[DFT-PBE] Nb6RhGe (Pm-3): density ρ = 8.84 g/cm^3, energy above the lowest-energy combination of other phases = 37 meV per atom, cohesive energy Ec = 6.69 eV/atom, DOS at the Fermi level = 1.45 per eV per atom
[DFT-r2SCAN] tetragonal SmOs2Si2 (samarium osmium silicide) (I4/mmm): density ρ = 11.42 g/cm^3, energy above the lowest-energy combination of other phases = -111 meV per atom, DOS at the Fermi level = 0.50 per eV per atom
[DFT-PBE] cubic Cr2WN4 (chromium tungsten nitride) (Fd-3m): density ρ = 7.74 g/cm^3, energy above the lowest-energy combination of other phases = 65 meV per atom, cohesive energy Ec = 5.78 eV/atom
[DFT-PBE] rhombohedral ILaSe (R-3m): density ρ = 4.63 g/cm^3, energy above the lowest-energy combination of other phases = -6 meV per atom, cohesive energy Ec = 4.55 eV/atom
[DFT-r2SCAN] tetragonal Hf-Zr-Ti-Zn compound Hf3ZrTiZn4 (I4mm), spin polarisation off: density ρ = 9.67 g/cm^3, cohesive energy Ec = 4.16 eV/atom, DOS at the Fermi level = 0.36 per eV per atom
[r2SCAN+rVV10] TlSbO3 (P-31c): density ρ = 7.21 g/cm^3, energy above the lowest-energy combination of other phases = -82 meV per atom, cohesive energy Ec = 4.17 eV/atom
[DFT-r2SCAN] monoclinic Co2O5S (C2/m): density ρ = 4.29 g/cm^3, energy above the lowest-energy combination of other phases = 105 meV per atom, cohesive energy Ec = 4.60 eV/atom
[DFT-r2SCAN] NbBeB (I41md): density ρ = 6.21 g/cm^3, energy above the lowest-energy combination of other phases = -75 meV per atom, cohesive energy Ec = 6.19 eV/atom, DOS at the Fermi level = 0.06 per eV per atom
[DFT-PBE] tetragonal B4Cr4Si (P-4m2): density ρ = 5.94 g/cm^3, energy above the lowest-energy combination of other phases = 26 meV per atom, cohesive energy Ec = 5.58 eV/atom, DOS at the Fermi level = 0.57 per eV per atom
[DFT-r2SCAN] Ba2Mn4GeP3 (P4/mmm): density ρ = 5.09 g/cm^3, energy above the lowest-energy combination of other phases = 26 meV per atom, cohesive energy Ec = 3.99 eV/atom, DOS at the Fermi level = 0.09 per eV per atom
[DFT-r2SCAN] trigonal LaAl2Si2 (lanthanum aluminum silicide) (P-3m1): density ρ = 3.80 g/cm^3, energy above the lowest-energy combination of other phases = -6 meV per atom, cohesive energy Ec = 4.55 eV/atom, DOS at the Fermi level = 0.36 per eV per atom
[DFT-r2SCAN] LiCrGeS4 (Imma): density ρ = 3.46 g/cm^3, energy above the lowest-energy combination of other phases = 93 meV per atom, cohesive energy Ec = 3.79 eV/atom